{"formula": "SrK2SiS3Se", "sg": "P1", "xc": "DFT (PBEsol)", "hole effective mass (harmonic mean over directions) [m0]": 1.350}